Calculated properties

* extra hydrogen atom in an interstitial position near the boundary between HfO2/SiO2 and the (001) face of Si0.75Ge0.25 strained to match silicon, 0.4 Å from interface 4 on the Si0.75Ge0.25 side, bottom Si0.75Ge0.25(001) surface in contact with SiO2, bound to 2 Si in the +1 charge state and 1 Si in the -1 state: HISS (remark: one site in one model; a metastable level in HSE06; the same calculation in HSE06 missed its lab check) (+1/0) charge transition level above the VBM of Si0.75Ge0.25 0.91 eV, (0/-1) charge transition level above the VBM of Si0.75Ge0.25 0.40 eV
* Ge in place of one Si atom in the top plane of the Si-terminated MnP-type RhSi(011) surface, c > a > b cell setting: RPBE on rescaled rev-vdW-DF2 geometries (remark: the same calculation in rev-vdW-DF2 missed its lab check on pure metals) E_sub (Ge replacing Si, solid Ge and Si as references) 0.21 eV, energy change on moving the impurity to this site from an equivalent site 4.2 Å below the surface -0.47 eV
* amorphous mixed oxide of indium, gallium and zinc in the atomic proportions 5:1:3, O atom (bonded to 3 In; 3.38 Å from the defect) at an O vacancy holding one H (charge -1; as H on metal; the missing O was bonded to 1 Ga and 2 Zn; nearest metals In at 1.6 Å, In at 1.8 Å, Zn at 1.9 Å, Zn at 3.5 Å and In at 3.6 Å): r²SCAN (remark: such values missed their lab check; a learned potential made the glass; it may ionize in a larger cell; metals trap two of the electrons, and in HSE06 such forms are almost never as stable as charge +1) electric quadrupole coupling constant C_Q of the O-17 nucleus 4.07 MHz, quadrupole asymmetry parameter η 0.34
* initially clean Ge(100)-p(2×2) with buckled dimers after adsorption of 9.4 O atoms per nm², reaction 1/2 O2(g) → O(surface), surface unit cell of 1.28 nm²: rev-vdW-DF2//r²SCAN+rVV10 (remark: r2SCAN+rVV10 missed its lab check on metals; a rebuilt layer, which a real surface needn't reach) mean energy of reaction for building up this coverage from zero -2.70 eV, incremental reaction energy, averaged from 6.2 per nm² up to this coverage -2.78 eV
* CdS [F-43m], slip by 1/2[1-10] on (111), in the glide set: PBEsol on r²SCAN geometries (remark: not checked against measurements) unstable SFE with both in-plane and out-of-plane relaxation 631 mJ/m²
* fluorosilicate glass (SiOF) with 7% F (modelled as Si36F8O68), one Ar atom, at one cell's bottleneck, in a ring of 8 Si and 8 O atoms, centred 2.44 Å from the nearest atom of the undisturbed glass, closest contact Ar to O 2.76 Å: r²SCAN on r²SCAN+rVV10 geometries (remark: not checked against measurements; the glass is a bond-switching model) permeation barrier (highest point on the lowest-barrier path through the glass, relative to the free gas) 0.67 eV, diffusion activation energy E_D (maximum along the most favourable pathway through the glass, measured from the most stable site) 0.76 eV
* the gas-phase ion-pair formation e⁻ + Ir(O2CH)3 → Ir(O2CH)2⁺ + O2CH⁻ + e⁻: B2GP-PLYP-D3(BJ)//ωB97X-D3(BJ) (remark: not checked against measurements) 0 K thermochemical threshold energy 8.64 eV
* Zr(cyclo[CCHCHCHCH])(N(CH3)2)3 adsorbed on Si-terminated ZrSi2(021) (axes c < a < b): r²SCAN+rVV10//rev-vdW-DF2 (remark: the same calculation in rev-vdW-DF2 missed its lab check; some starts fell apart, so it may be short-lived) energy of formation from Zr(s), CH4(g), NH3(g) and H2(g) 8.27 eV
* Cu_6/α-cristobalite SiO2(101), Cl coverage 4.9 per nm², prior to any reaction with the substrate: PBEsol (remark: the same calculation in r2SCAN+rVV10 missed its lab check; the flat form isn't level) energy of the heaped or upright form less the flat-lying form -0.72 eV
* gaseous GaMe2(CH2SiMe3), name: dimethyl(trimethylsilylmethyl)gallium: binary-encounter-Bethe (BEB) theory on Hartree-Fock orbitals with an ωB97M-V threshold (remark: not checked against measurements) total electron impact ionisation cross-section at 10 eV 0.157 Å², total electron impact ionisation cross-section at 12 eV 0.780 Å², total electron impact ionisation cross-section at 15 eV 2.69 Å², total electron impact ionisation cross-section at 20 eV 8.34 Å², total electron impact ionisation cross-section at 30 eV 16.1 Å², total electron impact ionisation cross-section at 50 eV 22.3 Å²
* clean (0001)-oriented α-Al2O3 surface, surface Al atom (bonded to 3 O, and to I of the adsorbate; 0.5 Å above the adsorbate-free surface's top heavy atom) beside reacted TiI4 (split into I3Ti (on Al and O) and I (on Al)), θ = 0.73 nm⁻²: PBEsol ΔSCF on r²SCAN+rVV10 geometries (remark: its lab check passed, but had no case like this; other products may be lower) ΔBE(Al 2p3/2) vs. the substrate peak -0.80 eV
* Si2 W1 [I4/mmm, No. 139], copper on the tungsten site: r²SCAN ΔV_rel, 225-site supercell 0.3 Å3, d_min(defect–Si) 2.62 angstrom, Bader net charge of the copper atom forming the defect 0.07 e
* adsorbed NO on the Al/Rh-terminated (110) surface of RhAl, 1.01 nm² surface supercell: rev-vdW-DF2 (remark: lies above a mixture of thinner and denser layers in rev-vdW-DF2) φ (coverage 8.9 nm⁻²) 5.76 eV, layer-averaged Bader charge of the adsorbates at a surface density of 8.9 nm⁻² -0.72 e, φ (coverage 9.9 nm⁻²) 5.80 eV, layer-averaged Bader charge of the adsorbates at a surface density of 9.9 nm⁻² -0.65 e
* atomistic model 4 of SiO2 on the basal planes of 4H-SiC, C atom (bonded to 1 N at 1.56 Å and 3 Si at 1.93 to 1.95 Å; bonded to the added N; 1.3 Å into the 4H-SiC from the interface at the Si face (0001) of 4H-SiC) at a C dangling bond (backed by three C, a C on a Si site of the top layer) with N in place of the C (charge 0; 0.9 Å into the 4H-SiC from the interface at the Si face (0001) of 4H-SiC) in a stack: HSE06 ΔSCF (remark: atoms' shifts narrowly missed their lab check; one small model of the interface) C 1s CLS vs. the same atom with the defect absent 0.65 eV
* hydroxylated monoclinic HfO2(001) with 7.6 bridging OH per nm² and atomic H adsorbed, θ = 0.95 nm⁻²: r²SCAN+rVV10 in VASP (remark: not checked against measurements) E_slab+ads − E_slab − E_ads,free -0.54 eV, E(adsorbate/surface) − E(surface) − ½E(H2) 1.79 eV
* V_O in an amorphous-Ta2O5 stack between TiN(001) electrodes, in a-Ta2O5, 7.4 Å from the outermost atomic plane of the electrode at interface 1, coordinated by 2 Ta, 8.6×10¹³ cm⁻²: HSE06 (remark: one site in one model; far spins add noise; not checked against measurements) formation energy with E_F at the electrode Fermi level, relative to O2 molecules 5.92 eV, energy to scavenge this O into the electrode by exchange with an inner N, which moves towards or into the interface (ΔE < 0 favourable) 6.80 eV, ΔE_scav for O from this site into a N vacancy already present in the electrode (< 0 favourable) 1.75 eV, energy to move O from this site to the nearer interface (negative if favorable) 2.63 eV
* 3C-SiC [F-43m, No. 216], gallium on the carbon site, in the q = -1 charge state: PBEsol Ga-Si bond length (4 nearest Si atoms) 2.14 angstrom, Ga–Si bond-stretching force constant (4 nearest Si neighbours) 15.7 eV/Å²
* reaction 3 RhCp(CO)2(g) + 2 Si2H6(g) → Rh3Si4(s) + 3 CpH(g) + 6 CO(g) + 9/2 H2(g): optB88-vdW//rev-vdW-DF2 (remark: this method missed its lab check, putting depositions too far uphill) ΔE_el for the reaction -1.49 eV, Δ_rG at 200 °C, p_i = 1 bar for every gas -6.73 eV, Δ_rG at 300 °C, p_i = 1 bar for every gas -7.75 eV, Δ_rG at 400 °C, p_i = 1 bar for every gas -8.76 eV
* reduced-density amorphous InGaZnO4 (ρ = 5.24 g cm⁻³), O atom (bonded to 1 In, 1 Ga and 1 Zn; 2.68 Å from the defect) at an O vacancy (charge +2; the missing O was bonded to 1 In and 2 Ga; nearest metals Ga at 1.9 Å, Ga at 2.2 Å, In at 2.7 Å, Ga at 3.2 Å and Zn at 3.5 Å): r²SCAN (remark: not checked against measurements; a learned potential made the glass; without the cell's charged background, about 0.2 eV higher per unit of positive charge; with the core hole its sign may differ) initial-state contribution to the O 1s binding energy shift from the average over O atoms in the defect-free film 0.25 eV, change in the atom's initial-state O 1s binding energy on introducing the defect 0.12 eV
* N vacancy near the interface of Si3N4 on the polar faces of GaN, 6.0 Å into the GaN from interface 2, the N face, (000-1), of GaN against Si3N4, total charge +2, reaction: H in the N vacancy → the vacancy + H on a nearby anion: r²SCAN + harmonic transition-state theory (remark: one path at one site in one model; the products have a lower arrangement; only H's modes are counted; no tunnelling; not checked against measurements) k_r,H/k_r,D at 125 °C 4.1, k_r,H/k_r,D at 400 °C 2.4
* Ga2 Ni3 Y1 [P6/mmm, No. 191], cell and coordinates from the r²SCAN meta-GGA: LAK + Boltzmann transport with a constant mean free path (remark: the same calculation in r2SCAN missed its lab check; the mean Hall coefficient's sign depends on the scattering that is assumed; so anisotropic that a polycrystal's value can lie far from the mean) apparent carrier concentration from the magnitude of the mean Hall coefficient at 295 K 1.70 ×10²² cm⁻³, ratio of Hall mobility to mean free path (in nm) at 295 K 2.42 cm2/V·s
* gas-phase reaction Ti(NHMe)(OMe)3 → Ti(OMe)3 + NHMe: ωB97M-V//PBE0-D3(BJ) (remark: not checked against measurements) BDE at 298 K 296.4 kJ mol⁻¹, ΔG (298 K, 1 bar) 237 kJ mol⁻¹, ΔG (500 K, 1 bar) 195 kJ mol⁻¹, ΔG (700 K, 1 bar) 154 kJ mol⁻¹
* β-Si3N4, hafnium on the silicon site, net magnetization 0 μB (q = 0), 1 μB (q = -1): HSE06 configuration-coordinate difference ΔQ between the q = 0 and q = -1 equilibrium geometries 2.40 amu^½ Å, largest atom displacement on changing charge state, 0/-1 0.15 angstrom
* amorphous mixed oxide of indium, gallium and zinc in the atomic proportions 4:1:1, In atom (bonded to 5 O at 2.05 to 2.46 Å), sample 2, generated by quenching, no defect introduced: LAK on r²SCAN geometries (remark: such values missed their lab check, which had only other elements; a learned potential made the glass) indium-115 quadrupolar coupling C_Q 213 MHz
* substitutional C on the O site in the TiN(001)/m-HfO2(010)/TiN(001) MIM stack, O-rich by 3.7 per nm², N = 9.4×10¹³ cm⁻², 2.2 Å from the electrode's outermost plane at interface 1, site with 2 Hf and 1 Ti bonds: PBEsol (remark: one site in one model; only its sign was checked against measurements) electron injection barrier shift (positive = EWF increase) 0.20 eV
* polar orthorhombic (Pca21) Hf0.5Zr0.5O2 with Sc on 6.25% of the cation sites and compensating vacancies on 1.56% of the O sites, (001) film at 0% biaxial strain, one quasi-random Hf15Zr15Sc2O63 cell, uniform polarization reversal with the polar and spacer layers swapping roles: r²SCAN+rVV10 volume per cation at the transition state 33.53 Å3, calculated VBM–CBM gap (at the transition state) 4.30 eV
* gas-phase reaction GaH2(nPr) → GaH + C3H8: CCSD(T)//PBE0-D3(BJ) (remark: not checked against measurements) enthalpy of activation at 298 K (one step) 219.6 kJ mol⁻¹
* ionizing electron–SnF4(NH3) collision producing SnF4 + NH3⁺ + 2e in the gas phase: ωB97M-V//ωB97X-D3(BJ) (remark: not checked against measurements) 0 K thermochemical threshold energy 11.30 eV
* aqueous [CeF(OH)(H2O)5]⁺, distorted capped trigonal prismatic, doublet: B3LYP-D4/C-PCM with no outer waters Ce-F distance 2.227 angstrom, Ce–O(hydroxo) bond length 2.300 angstrom, shortest Ce–OH2 bond length 2.605 angstrom, longest Ce–O(aqua) distance 2.702 angstrom
* diffusion of the interstitial H in bulk θ-CuAl2: r²SCAN (remark: not checked against measurements) E_m 0.09 eV
* AlN(0001) with 0.75 ML NH2 and 0.25 ML NH3 together capping every top Al atom, Hf atom (bonded to 4 Cl, and to 3 N of the surface) of intact adsorbed HfCl4, θ = 1.00 nm⁻²: PBEsol ΔSCF on r²SCAN+rVV10 geometries (remark: not checked against measurements; the slab has an unscreened polarization field; less sure for a transition metal in a compound) Hf 4f7/2 CLS relative to Hf coordinated to 4 Cl in an isolated HfCl4 molecule -3.84 eV
* perovskite-type SrTiO3 in which lanthanum replaces 1 of the strontium atoms and aluminum replaces 1 of the titanium atoms in 4 formula units, (110) thin film with +2% in-plane biaxial strain, most stable arrangement tested, P1 phase, a ≤ b in pseudocubic notation: r²SCAN+rVV10 (remark: this method missed its lab check; functionals disagree on how polar it is; for one orientation of the dopants; the cell is polar, so this may be a frozen ferroelectric's response; r2SCAN+rVV10 missed a lab check of how strain shifts anatase's soft mode; omits the quantum motion that keeps real SrTiO3 non-polar) frequency of the a-polarised soft phonon 77 cm⁻¹, wavenumber of the soft transverse optical phonon polarised along b 68 cm⁻¹, frequency of the c-polarised soft phonon 112 cm⁻¹, fractional soft-mode contribution to ε_ion along a 0.55, fractional soft-mode contribution to ε_ion along b 0.10, relative weight of the soft mode in the phonon part of the permittivity (E ∥ c) 0.66